We ran HSE06 ΔSCF on r²SCAN+rVV10 geometries on a surface Zn atom (bonded to 4 O; 1.2 Å below the adsorbate-free surface's top heavy atom) beside intact adsorbed H2S on hydroxylated wurtzite ZnO(0001), with 5.6 bridging OH per nm² (coverage 0.92 per nm²) (remark: its lab check passed, but had no case like this; the slab has an unscreened polarization field; the slab's own field lowers the top's lines by roughly 0.2 eV against the substrate's; its calibration, in a metal, may not carry over; at best metastable, as a reacted form is lower; a bond of the surface opens) and found that its BE(Zn 2p3/2) relative to E<sub>vac</sub> of the surface prior to adsorption (single-line experimental calibration) is 1024.14 eV.